## SiC (space group P63mc, No. 186), Si-site B at the Si-core 90° partial (Shockley type, basal plane), 4H polytype, Burgers vector 1/3⟨1-100⟩, line along ⟨11-20⟩, glide plane (0001), core structure: glide set, with the single-period reconstruction, one defect per 12.3 Å of line
r2SCAN meta-GGA results
remark: this method missed its lab check in Si
Eb to the dislocation (Eb > 0 attractive), EF − E_VBM = 0.51 eV: 2.55 eV
Eb to the dislocation (Eb > 0 attractive), EF − E_VBM = 2.07 eV: 0.91 eV

## Si (space group Fd-3m, No. 227), In dopant replacing Si at the Frank partial bounding an intrinsic stacking fault, Burgers vector 1/3⟨111⟩, line along ⟨110⟩, fault plane (111), core structure: 5/7 ring, with every atom fourfold, one defect per 15.4 Å of line
r2SCAN meta-GGA results
remark: this method missed its lab check
Eb to the dislocation (Eb > 0 attractive), EF − E_VBM = 0.15 eV: 1.54 eV
Eb to the dislocation (Eb > 0 attractive), EF − E_VBM = 0.54 eV: 1.01 eV

## GaAs (space group F-43m, No. 216), C on Ga's site at the As core of the perfect 60° dislocation, Burgers vector 1/2⟨110⟩, line along ⟨110⟩, glide plane (111), core structure: glide set, with a 5/7 ring and a single period, one defect per 16.0 Å of line
r2SCAN meta-GGA results
remark: this method missed its lab check in Si; includes the potential of a charged line, which depends on the cell
Eb to the dislocation (q = +1, Eb > 0 attractive): 1.33 eV